First-principles data

crystal  symmetry  system  measured  method  cohesive energy [eV/atom]
layered VLiO2  No. 166  -  -  r2SCAN+rVV10  5.66
Mg2Cu  Fddd  -  -  r2SCAN+rVV10  2.67
PbLi2GeS4  No. 121  -  -  r2SCAN  3.66
ordoñezite (ZnSb2O6)  -  -  -  r2SCAN+rVV10  4.38
Sn2RbBr5  No. 140  -  -  r2SCAN+rVV10  3.06
CeRu2Si2  I4/mmm  -  -  r2SCAN  6.13
Al2Gd  No. 227  -  -  r2SCAN+rVV10  4.50
Th2S3  Pnma  -  -  r2SCAN  6.38
Pd3Si  No. 62  -  -  r2SCAN+rVV10  5.15
Au2Sc  No. 139  -  -  r2SCAN  4.50
orthorhombic Sb2Se3  -  at the r2SCAN+rVV10 geometry  cohesive energy 2.82 eV per atom (heats of formation)  RPA  2.79
LBO (LiB3O5)  Pna21  on the r2SCAN structure  -  diffusion Monte Carlo  6.41
pyrite-type NiSe2  Pa-3  -  -  r2SCAN+rVV10  3.78
Li2SiO3  Cmc21  -  -  r2SCAN+rVV10  5.53
tetragonal Mn2Sb  -  -  -  r2SCAN  3.17
hexagonal WC  No. 187  based on the r2SCAN crystal structure  cohesive energy 376 kcal/mol  RPA  7.99